compound, symmetry, functional, average volume per atom [Å³ per atom]
VTaNb, No. 74, GGA-PBEsol, 16.6